Simulation summary

InGaZnO4 (P2/m), Mn on Ga's site, Ga and Zn ordered in rows, charge +1, spin 3/2, about Cs symmetry, nucleus: Zn with 4 O at 1.96 to 2.04 Å, 3.36 Å from the atom with the most spin, mean of 2 alike | PBEsol on HSE06 geometries | quadrupole coupling eQVzz/h of ⁶⁷Zn 13.1 MHz | net spin on the atom (in its Voronoi cell) 0.005 electrons
wurtzite ZnO, H-vacancy pair (H_i–V_Zn), charge 0, spin 1/2, about C1 symmetry, nucleus: Zn with 4 O at 1.94 to 2.00 Å, 2.0 Å from the atom with the most spin, the higher in isotropic coupling's size of 2 such | r2SCAN on HSE06 geometries | quadrupole coupling eQVzz/h of ⁶⁷Zn 12.8 MHz | net spin on the atom (in its Voronoi cell) 0.012 electrons